| Crystal | Symmetry | System | Theory | Result |
|---|---|---|---|---|
| RbOH | Cmcm | +1% biaxial strain in the (001) plane | PET-OMat-S+D3(BJ) (machine-learned potential) | lowest optical-branch frequency at the BZ center (negative for an imaginary mode) -224.7 cm-1 |
| SnSi4C5 | R3m, No. 160 | - | PBEsol | lowest optical-branch frequency at the BZ center (negative for an imaginary mode) 102.2 cm-1 |
| Li2HgGa2As | P3m1 | - | PET-OMAD-S (machine-learned potential) | lowest optical-branch frequency at the BZ center (negative for an imaginary mode) 56.80 cm-1 |
| AlGa2In2Sb5 | R3m, No. 160 | biaxially strained by +0.75% in the (0001) plane | PBE | lowest optical-branch frequency at the BZ center (negative for an imaginary mode) 27.23 cm-1 |
| SrCaSn2O6 | I-42m | - | PBE | lowest optical-branch frequency at the BZ center (negative for an imaginary mode) -141.7 cm-1 |
| CuNi2Co | I-4m2, No. 119 | - | EAM (force field) | lowest optical-branch frequency at the BZ center (negative for an imaginary mode) 200.1 cm-1 |
| SnSb7 | R3m | - | PBE | lowest optical-branch frequency at the BZ center (negative for an imaginary mode) 39.29 cm-1 |
| PdAu4Ag | P-6m2, No. 187 | - | PET-OMat-S (machine-learned potential) | lowest optical-branch frequency at the BZ center (negative for an imaginary mode) -53.70 cm-1 |
| TaBiSn2O6 | Pmm2, No. 25 | - | rVV10 | lowest optical-branch frequency at the BZ center (negative for an imaginary mode) -165.1 cm-1 |
| SnTi2PbO6 | P4mm, No. 99 | - | PBEsol | lowest optical-branch frequency at the BZ center (negative for an imaginary mode) 76.15 cm-1; mean electronic dielectric constant ε∞ 6.926; long-wavelength index of refraction (isotropic average) 2.632; birefringence Δn (ne − no) -0.068 |
| zirconium ditelluride | - | isolated sheet, under an in-plane biaxial strain of +6% | LDA | lowest optical-branch frequency at the BZ center (negative for an imaginary mode) 101.7 cm-1 |
| MoWTaP3 | P3m1, No. 156 | - | PET-MAD-S 1.6 (machine-learned potential) | lowest optical-branch frequency at the BZ center (negative for an imaginary mode) 109.1 cm-1 |